Q: What does HSE06 give for Pt substituting for Li (site 1 of 2) in Li2MgMnF6 (R3) (1 in 8) (remark: doubtful: it includes the strain energy of another functional's geometry)?
A: The ΔE_sub is 7.95 eV.

Q: What does HSE06 give for a neutral Ni-on-Ga antisite in LaNi3GaB (P-31m) (36-atom cell, from the pure elements) (remark: doubtful: it includes the strain energy of another functional's geometry)?
A: The energy of formation is 0.26 eV.

Task: estimate the PBEsol result for monoclinic GeN3Br (P2_1/m).
Answer: bulk modulus K 12 GPa

Task: estimate the r2SCAN result for LuAu4 (I4/m).
Answer: lattice parameter a 6.696 Å, lattice parameter c 4.145 Å, theoretical density 17.21 g/cm3, mean nearest-neighbour (NN) spacing 2.959 Å and minimum nearest-neighbour distance 2.958 Å

Q: What does r2SCAN+D3(BJ) give for trigonal W2S3Te (P3m1)?
A: The lattice parameter a is 3.253 Å and the lattice parameter c is 25.62 Å.

Q: What does mBEEF give for a (010) slab of orthorhombic francium zinc iodide (FrZnI3) (Cmc2_1) (slab thickness = 14.7 Å)?
A: The calculated band gap is 3.79 eV.

Task: estimate the r2SCAN result for the point defect Se_S (next to 2 Hf and 1 Zr) in a sheet of hafnium zirconium sulfide (Hf3ZrS8) (substitution level 1/24).
Answer: CBM depth below vacuum 5.14 eV

Q: What does PBEsol give for the (11-20) wurtzite AlP surface (slab thickness = 11.6 Å)?
A: The surface energy σ is 0.90 J/m^2.

Task: estimate the r2SCAN result for the (110) cubic intermetallic NaBaHgBi surface (F-43m) (slab thickness = 5.7 Å).
Answer: CBM depth below vacuum 2.24 eV

Q: What does PBEsol give for tetragonal vanadium oxide (V8O) (P4_2/mnm)?
A: The average volume per atom is 12.1 A^3/atom.

Q: What does PBEsol give for the (001) monoclinic intermetallic CaIrGaAl surface (C2/m) (slab thickness = 21.3 Å)?
A: The surface energy σ is 1.20 J/m^2.

Task: estimate the optB88-vdW result for the point defect Ti_Hf in cubic intermetallic HfZrV4 (F-43m) (substitution level 1/4).
Answer: D(E) averaged from about 0.4 eV below to about 0.4 eV above EF 1.893 states/eV per atom

Task: estimate the BEEF-vdW result for the point defect Ti_Zr in tetragonal intermetallic ZrAg2 (I4/mmm) (substitution level 1/9) (remark: doubtful: it includes the strain energy of another functional's geometry).
Answer: ΔE_sub 0.39 eV

Task: estimate the r2SCAN result for the point defect V_Ca (q = 0) in cubic calcium nickel silicide (Ca3Ni4Si4) (I-43m) (periodic cell with 33 atoms).
Answer: avg. 1NN radial relaxation around the defect (+ outward, − inward) -0.095 Å and largest displacement of a host atom 0.177 Å

Q: What does PBEsol give for the point defect Pd_i (q = 0) in rhombohedral Li2PdTeO6 (R3) (40 atoms per supercell, pure elements as reference)?
A: The energy of formation is 3.26 eV.

Task: estimate the r2SCAN result for the (010) monoclinic intermetallic ZrTi2Nb6 surface (C2/m) (slab thickness = 6.9 Å).
Answer: surface energy σ 2.00 J/m^2